1. cubic gold (Fm-3m), γ-line for a rigid shift of 1/6[11-2] on the (111) plane, beside an intrinsic fault, as in twinning: r2SCAN slip vector length 1.684 Å
2. non-crystalline InGaZnO<sub>4</sub>, In atom (bonded to 5 O; to 6 O without the defect; 2.19 Å from the defect) at an O vacancy (charge +2; the missing O was bonded to 3 In and 1 Zn; nearest metals Zn at 1.7 Å, In at 2.2 Å, In at 2.3 Å, Ga at 3.1 Å and Ga at 3.3 Å): r2SCAN (remark: not checked against measurements; a learned potential made the glass; includes a lasting rearrangement of the glass; without the cell's charged background, about 0.2 eV higher per unit of positive charge; with the core hole its sign may differ) initial-state In 1s binding-energy shift (relative to its element's mean in the defect-free film) 0.07 eV, initial-state In 1s binding-energy shift (relative to the same atom without the defect) 0.22 eV
3. clean (0001) surface of ruthenium, methoxo(methyl)bis(methylcyclopentadienyl)hafnium adsorbed on a full inhibitor layer of acetylacetone (enol) (bound by Hacac → C5H7O2* + ½ H2; 2.5 per nm²), less one molecule per cell,, 1.57 nm² cell: transition-state theory on rev-vdW-DF2//r2SCAN+rVV10 (remark: not checked against measurements; with estimated vibrations) Arrhenius activation energy of molecular desorption (250 °C) 0.86 eV, log10 of the rate constant of molecular desorption in s⁻¹ (150 °C) 8.4, log10 of the rate constant of molecular desorption in s⁻¹ (250 °C) 10.4, log10 of the rate constant of molecular desorption in s⁻¹ (350 °C) 11.8
4. In-doped 3C-SiC (F-43m) with 3.12% of the C sites substituted (1.5×10²¹ cm⁻³), periodic array of neutral dopants, at the undoped r2SCAN lattice, no spin-orbit coupling: HSE06 on r2SCAN geometries (remark: not checked against measurements; one dopant per cell can't show mixed charge states) number of free carriers per dopant in the host's bands 0.00